First-principles data

Task: estimate the DD-PBE0 result for F_O in a-InGaZnO4 (O site coordinated by one Ga (1.90 Å), one Zn (2.13 Å) and two In (2.18, 2.25 Å) in the pristine host) (remark: a learned potential made the glass; not checked against measurements; one site in one model).
Answer: trap depth E_c − E_t (+1/−1) -0.17 eV